When a Zn atom (bonded to 5 O; 2.97 Å from the defect) at an O vacancy holding one H (charge -1; as H on metal; the missing O was bonded to 2 Ga and 1 Zn; nearest metals Ga at 1.7 Å, Zn at 2.0 Å, Ga at 2.5 Å, Zn at 3.0 Å and Ga at 3.1 Å) in a-Ga-Zn-O (cation ratio Ga:Zn = 2:1) is calculated with HSE06 on r2SCAN geometries (remark: such values missed their lab check; a learned potential made the glass; metals trap two of the electrons), the ⁶⁷Zn quadrupole coupling C_Q (eQV_zz/h) is -15.6 MHz. When the reaction H2S(g) → SH* + H* (dissociative adsorption; SH goes to the Al atom and H to the As atom) at two bonded surface atoms (bare Al and bare As) on clean (110) surface of AlAs (simulation box cross-sectional area: 1.36 nm2) is calculated with r2SCAN+rVV10, the change in outward dipole moment per cell from the initial surface to the transition state is -0.02 e Å and the dipole change Δp along the outward normal, adsorbed products vs. surface before the step is -0.17 e Å. When an O atom (bonded to 1 In and 2 Ga; 3.05 Å from the defect) at interstitial H (charge +1; as a hydroxyl; nearest metals Ga at 2.5 Å, In at 2.6 Å, Ga at 2.6 Å, Ga at 2.7 Å and In at 2.8 Å) in a-In-Ga-O (cation ratio In:Ga = 1:1) is calculated with LAK on r2SCAN geometries (remark: such values missed their lab check; a learned potential made the glass; includes a lasting rearrangement of the glass), the ¹⁷O QCC (C_Q) is 5.49 MHz. We ran RPBE on r2SCAN geometries on Y migration by the vacancy mechanism in Hf [P63/mmc] (on Hf's site, paired with a vacancy of Hf) (remark: the same calculation in r2SCAN missed its lab check on differences between solutes) and found that its diffusion activation energy at the equilibrium vacancy concentration is 3.06 eV and its E_a for diffusion at constant c_v is 0.82 eV. We ran RPBE on a Si dangling bond (backed by two Si and one O) near the interface of HfO2/SiO2 on Si(001) (model 2) (0.5 Å into the Si from interface 4, the lower (001) face of Si against SiO2, total charge 0, reaction: Si• + H2 → Si-H + H) (remark: one path at one site in one model; the same calculation in HSE06 missed its lab check) and found that its ΔE of reaction, isolated reactants to isolated products is 1.08 eV. When an O atom (bonded to 2 Ga and 2 Zn at 1.87 to 2.50 Å) in amorphous In-Ga-Zn-O (In:Ga:Zn = 1:4:1) (defect-free quenched configuration #7) is calculated with r2SCAN with semicore states (remark: such values missed their lab check; a learned potential made the glass), the ¹⁷O QCC (C_Q) is 4.46 MHz. When a surface Mo atom (bonded to 10 Mo, and to Ti of the adsorbate; level with the adsorbate-free surface's top heavy atom; one of 2 alike) beside the adsorbed product of the step Ti(NMe2)3* → Ti(NMe2)2* + NMe2* (earlier: Ti(NMe2)4 dissociates at its bond to NMe2) on bare Mo(110) surface (θ = 0.89 nm⁻²) is calculated with r2SCAN on r2SCAN+rVV10 geometries (remark: the product may have lower forms), the net Bader charge of the molybdenum atom in the ground state is -0.28 e and the final-state Bader charge of Mo, including the core-hole charge is -0.73 e. We ran HSE06-D3(BJ)//r2SCAN+rVV10 on the reaction Si-H* + Pt(acac)2 → Si-Pt(acac)* + Hacac (ligand exchange on a hydrogen-ended surface) on Si(100)-(2×1), with one H on each dimer atom (1.18 nm² cell) (remark: not checked against measurements; a higher saddle may lie on the way; crowded by its periodic images) and found that its energy barrier relative to the adsorbed reactants is 1.23 eV, its energy of the activated complex with the isolated reactants taken as zero is 0.26 eV, its reverse barrier from an intermediate is 1.49 eV and its maximum rise in energy from any state to a later one on the full reaction and desorption profile is 1.23 eV. When HNMe2 adsorbed on AlN(10-10), with one OH on each top Al and one H on each top N (undissociated, 1.08 molecules/nm²) is calculated with r2SCAN+rVV10 (remark: not checked against measurements; the surface is metastable, as it has a lower form), the adsorption energy, negative when adsorption is favourable is -0.65 eV. We ran r2SCAN ΔSCF on r2SCAN+rVV10 geometries on a Ta atom (bonded to 5 Cl, and to As of the surface) of intact adsorbed TaCl5 on pristine GaAs (110) facet (θ = 0.74 nm⁻²) (remark: its lab check passed, but had no case like this; its calibration, in a metal, may not carry over; less sure, as electrons probably drifted into a level that the hole pulls down; less sure for a transition metal in a compound) and found that its Ta 4f7/2 binding energy (referenced to the vacuum level of the adsorbate-free surface, calibrated to one measured line) is 31.13 eV. When CH3CH(CH3)N adsorbed on Al/Cu-terminated θ-CuAl2(101) is calculated with RPBE//rev-vdW-DF2 (remark: the same calculation in rev-vdW-DF2 missed its lab check), the reaction energy to form it from the gases CH4, NH3 and H2 is 2.39 eV. When an In atom (bonded to 6 O; 3.73 Å from the defect) at an O vacancy (charge +2; the missing O was bonded to 1 In and 2 Ga; nearest metals In at 2.2 Å, Ga at 2.4 Å, Ga at 3.2 Å, In at 3.7 Å and Ga at 3.8 Å) in amorphous In-Ga-Zn-O (In:Ga:Zn = 3:2:1) is calculated with r²SCAN (remark: such values missed their lab check, which had only other elements; a learned potential made the glass), the C_Q (e²qQ/h) of ¹¹⁵In is 204 MHz and the quadrupolar asymmetry is 0.89. We ran r2SCAN+rVV10 on a single Pb adatom on monolayer 1T-PtS2 (remark: this method missed its lab check on metal adatoms) and found that its adatom adsorption energy, E_ads = E(slab+atom) − E(slab) − E(atom) is -1.632 eV. We ran PBEsol on HSE06 geometries on Hf on Al's site next to La on Al's site in alpha-Al2O3 [R-3c] (charge 0, spin 1/2, about C3 symmetry, nucleus: La with 9 O at 2.16 to 2.98 Å, part of the defect, 3.0 Å from the atom with the most spin) (remark: hardly checked against measurements for such a metal; the isotropic part lacks core polarization) and found that its isotropic part of the ¹³⁹La hyperfine tensor is 26.0 MHz and its axial component T of the ¹³⁹La A-tensor (A∥ = a_iso + 2T) is 8.74 MHz. We ran r2SCAN ΔSCF on r2SCAN+rVV10 geometries on a surface Ga atom (bonded to 3 N, and to F of the adsorbate; 0.1 Å below the adsorbate-free surface's top heavy atom; Ga-N 1.89 to 1.94 Å, Ga-adsorbate F 1.92 Å) beside intact adsorbed SiF4 on pristine GaN (10-10) facet (θ = 1.01 nm⁻²) (remark: its lab check passed, but had no case like this; partly dissociated, with a bond stretched by over 18%; its calibration, in a metal, may not carry over) and found that its Ga 2p3/2 binding energy (referenced to the vacuum level of the adsorbate-free surface, calibrated to one measured line) is 1122.69 eV. We ran TASK on Ga on Hf's site near the interface of amorphous HfO2 on amorphous In3GaZn2O8 (5.8 Å into the amorphous HfO2 from interface 2, at a site bonded to 6 O) (remark: one site in one model; involves a charge at which the stack's own anions bond to each other; the same calculation in HSE06 missed its lab check) and found that its effective U for charge state 0 is -0.57 eV. When Mo_i in amorphous Al2SiO5 (energetically preferred site of each cell, arithmetic mean over cells) is calculated with DD-PBE0 on r2SCAN geometries (remark: not checked against measurements; a learned potential made the glass; this method may prefer other sites), the (2+/0) charge transition level above the VBM is 5.20 eV. We ran GGA-PBEsol on the band of the S-H stretch of SH bonded to Zn (mixed with the free S-H stretch of hydrogen-bonded SH2 bonded to Zn; one mode per cell) on H2S-covered zinc-blende ZnS(110) (one molecule per topmost Zn, degree of dissociation into SH and H equal to 1/3) (computational cell 1.2 nm² in area) (remark: not checked against measurements; rough, from few k-points) and found that its in-plane IR intensity per cell (x + y) is 13 km/mol. We ran r2SCAN + T-matrix on a tantalum atom occupying a gallium lattice site in α-Ga2O3 [R-3c] (net charge +2 e) (remark: not checked against measurements; the defect's scattering is probably a little low; a charged defect's resonance can depend on the cell's size) and found that its minimum resonant phonon-scattering frequency, sharp or broad, from the phase shifts δ(ω) is 2.9 THz. We ran RPBE ΔSCF on r2SCAN+rVV10 geometries on a Se atom (in HSe; bonded to H, and to 2 Ta of the surface) of reacted H2Se (split into HSe (on Ta) and H (on N)) on clean (100) facet of the cubic polymorph of TaN (distorted structure) (θ = 0.65 nm⁻²) (remark: not checked against measurements; the thin slab distorts; the surface is metastable, as it has a lower form; the slab is probably too thin, so it may be 0.4 eV off; other products may be lower) and found that its E_B(Se 3d5/2) + Φ(adsorbate-free surface) − E_B(Se 3d5/2 of Se bonded to 2 H in gas-phase H2Se) is -4.42 eV. We ran harmonic transition-state theory on RPBE//rev-vdW-DF2 on the reaction Ru(CH2CHCHCH2)(PhEt)* → Ru(cyclo[C(CHCH3)CHCHCHCHCH])(CH2CHCHCH2)* + H* on Ru(0001) (PhEt: ethylbenzene) (remark: an adsorbate's ring lies on the surface, and has nearly left its metal; the barrier may be far too high, as the path may not begin at the reactant's lowest pose) and found that its log10 of the backward rate constant in site⁻¹ s⁻¹ at 300 °C and unit coverages is 2.2. When the carbon–boron complex (C_Si–B_Si) in 3C-SiC [F-43m] (3C polytype, charge 0, Cs symmetry, local vibrational mode: the 4th highest of 6, mostly of atoms other than the defect's C and B, in a phonon gap) is calculated with r²SCAN (remark: its lab check passed, but had no case like this), the harmonic isotope shift ν(¹³C) − ν(¹²C) for substitution of the defect C atom is -1.3 1/cm and the Δω_harm (¹²C→¹³C, one C at 1.68 Å from defect C) is -7.6 1/cm. We ran CCSD(T)//ωB97X-D3(BJ) on gaseous Co(CO)(NO)(NCMe) (name: (acetonitrile)(carbonyl)(nitrosyl)cobalt) (remark: not checked against measurements; the ion may have a lower form) and found that its adiabatic electron affinity (rearranged anion) is 0.97 eV. We ran HSE on an interstitial nitrogen atom in baddeleyite (ZrO2) (net spin moment: 1 μB for charge 0, 0 μB for charge -1, metastable defect configuration for charge 0) (remark: one charge is never the lowest (negative U); the host also self-traps holes; such barriers missed their lab check, and real ones can be far lower) and found that its height of the crossing point above the initial-state minimum in the configuration coordinate diagram, hole capture at q = -1 is 0.24 eV and its Marcus barrier for hole capture in charge state -1 is 0.15 eV.